{"compound": "Al3AsSb2", "space_group": "P3m1", "method": "DFT (PBE)", "E_form [eV atom⁻¹]": -0.24}
{"compound": "SnCdS2", "space_group": "P4/mmm", "method": "DFT (r2SCAN)", "E_form [eV atom⁻¹]": -0.53}
{"compound": "TiZrHfN3", "space_group": "P3m1", "method": "DFT-LDA", "E_form [eV atom⁻¹]": -2.38}
{"compound": "Al2GaInS6", "space_group": "Pm", "method": "MACE-MPA-0 (machine-learned potential)", "E_form [eV atom⁻¹]": -0.79}
{"compound": "Sn5C7Si4", "space_group": "P3m1", "method": "DFT-LDA", "E_form [eV atom⁻¹]": 0.93}
{"compound": "MnV2RuO6", "space_group": "R3", "method": "DFT-LDA", "remark": "doubtful: it includes the strain energy of another functional's geometry", "E_form [eV atom⁻¹]": -2.03}
{"compound": "Au7GeSi", "space_group": "P3m1", "method": "PW91", "remark": "doubtful: it includes the strain energy of another functional's geometry", "E_form [eV atom⁻¹]": 0.09}
{"compound": "ScLaSe3", "space_group": "P3m1", "method": "SevenNet-l3i5 (machine-learned potential)", "remark": "doubtful: it relaxed to a cell whose proportions differ from the given one's by over 8%", "E_form [eV atom⁻¹]": -1.70}
{"compound": "HgMgS2", "space_group": "P4/mmm", "method": "DFT (PBE)", "remark": "doubtful: it includes the strain energy of another functional's geometry", "E_form [eV atom⁻¹]": -0.67}
{"compound": "AlIn2As3", "space_group": "P-3m1", "method": "PET-OMat-S (machine-learned potential)", "E_form [eV atom⁻¹]": -0.08}
{"compound": "calcium orthoplumbate", "space_group": "Pbam", "method": "BLYP", "remark": "doubtful: it includes the strain energy of another functional's geometry", "E_form [eV atom⁻¹]": -2.28}
{"compound": "ScAgOSe", "space_group": "Pmm2", "method": "PBE+D3(BJ)", "E_form [eV atom⁻¹]": -1.17}
{"compound": "CdSiO3", "space_group": "R32", "experiment": "CdSiO3 (phase not stated): formation enthalpy = -1189 kJ/mol (298 K)", "method": "DFT (PBE)", "remark": "doubtful: it includes the strain energy of another functional's geometry", "E_form [eV atom⁻¹]": -1.75}
{"compound": "Al2YLaO6", "space_group": "Imm2", "method": "DFT-LDA", "remark": "doubtful: it includes the strain energy of another functional's geometry", "E_form [eV atom⁻¹]": -3.68}
{"compound": "W2CoTa", "space_group": "F-43m", "method": "SevenNet-0 (machine-learned potential)", "remark": "not the ground state", "E_form [eV atom⁻¹]": -0.11}
{"compound": "NbBiBa2O6", "space_group": "P4/mmm", "method": "optB86b-vdW", "remark": "doubtful: it includes the strain energy of another functional's geometry", "E_form [eV atom⁻¹]": -2.53}
{"compound": "Nb2TaC3", "space_group": "C2/m", "method": "PET-OMat-S (machine-learned potential)", "E_form [eV atom⁻¹]": -0.48}
{"compound": "wurtzite aluminum nitride", "space_group": "P63mc", "experiment": "formation enthalpy = -318 kJ/mol, or -1.648 eV/atom (298.15 K)", "method": "DFT (r2SCAN)", "remark": "doubtful: it includes the strain energy of another functional's geometry", "E_form [eV atom⁻¹]": -1.61}
{"compound": "Hf4Se5Te3", "space_group": "Cm", "system": "Cm order with 46% unlike pairs", "method": "RPBE", "remark": "doubtful: it includes the strain energy of another functional's geometry", "E_form [eV atom⁻¹]": -1.07}
{"compound": "Sn2Ni5Pd", "space_group": "Pmm2", "method": "rSCAN", "remark": "doubtful: it includes the strain energy of another functional's geometry", "E_form [eV atom⁻¹]": -0.17}
{"compound": "AlNiIrCu", "space_group": "R3m", "method": "DFT (PBE)", "E_form [eV atom⁻¹]": -0.21}
{"compound": "TaHf2VO8", "space_group": "P2/m", "method": "DFT-LDA", "remark": "doubtful: it includes the strain energy of another functional's geometry", "E_form [eV atom⁻¹]": -3.36}
{"compound": "epsilon-Hf3N2", "method": "DFT (PBEsol)", "remark": "doubtful: it includes the strain energy of another functional's geometry", "E_form [eV atom⁻¹]": -1.79}
{"compound": "Si3C2Ge", "space_group": "Cmc21", "method": "PET-MAD-S 1.6 (machine-learned potential)", "E_form [eV atom⁻¹]": 0.12}
{"compound": "ReMo3SSe7", "space_group": "P3m1", "method": "rev-vdW-DF2", "remark": "doubtful: it includes the strain energy of another functional's geometry", "E_form [eV atom⁻¹]": -0.54}
{"compound": "TiNi2MnO6", "space_group": "R3", "method": "DFT (PBE)", "remark": "doubtful: it includes the strain energy of another functional's geometry", "E_form [eV atom⁻¹]": -1.68}
{"compound": "Si5C4Ge", "space_group": "Imm2", "method": "PET-MAD-S 1.6 (machine-learned potential)", "E_form [eV atom⁻¹]": -0.03}
{"compound": "Cs2CuCrF6", "space_group": "I4/mmm", "method": "PBE+U", "E_form [eV atom⁻¹]": -2.72}
{"compound": "K3W4O12", "space_group": "Im-3m", "method": "DFT-LDA", "remark": "doubtful: it includes the strain energy of another functional's geometry", "E_form [eV atom⁻¹]": -2.66}
{"compound": "sodium indium tungstate", "space_group": "I-4", "method": "DFT (r2SCAN)", "E_form [eV atom⁻¹]": -2.20}
{"compound": "CsCl-type indium monoselenide", "space_group": "Pm-3m", "experiment": "InSe (phase not stated): formation enthalpy = -28 kcal/mol (298 K)", "method": "revTPSS", "remark": "doubtful: it includes the strain energy of another functional's geometry", "E_form [eV atom⁻¹]": -0.27}
{"compound": "AlGaIn2Sb4", "space_group": "R3m", "method": "DFT-LDA", "remark": "doubtful: it includes the strain energy of another functional's geometry", "E_form [eV atom⁻¹]": -0.07}